Calculated properties

Compound	Symmetry	Theory	Result
Ti2MnCo3	P63/mmc	r²SCAN	spontaneous magnetization 0.64 T; spin polarization at E_F -48 %
Mg8In2Sn	C2/m	r²SCAN	calculated E_g^SOC 0.00 eV
Sc4Cu2GaAl	R-3m, #166	r²SCAN	Sc 3d orbital occupancy per atom 1.9; mean energy of the filled scandium 3d states measured from the Fermi level -1.84 eV; Cu 3d orbital occupancy per atom 9.7; mean energy of the filled copper 3d states measured from the Fermi level -3.18 eV; Ga 4s orbital occupancy per atom 1.3; mean energy of the filled gallium 4s states measured from the Fermi level -6.58 eV
NpSbTe4	C2/m, #12	HSE	calculated energy band gap 0.00 eV
RhGa2Sn	Cmcm, #63	r²SCAN	calculated E_g^SOC 0.00 eV
K3CeY3Te8	R-3m, #166	r2SCAN+rVV10	ΔE_f -1.58 eV atom⁻¹
C12H9N3O2S	P-1, #2	r2SCAN+rVV10 shifted to the HSE06 gap	zero-frequency electronic refractive index 1.86; electronic contribution to the dielectric constant 3.47; refractive index at a wavelength of 589 nm 1.93; double refraction at long wavelengths 0.366; birefringence Δn at 589 nm 0.429; Abbe number (ν_d) 17
Ag2PbGaF8	P2/m, #10	r²SCAN	Ag-site μ_spin magnitude (incl. SOC) 0.31 Bohr magnetons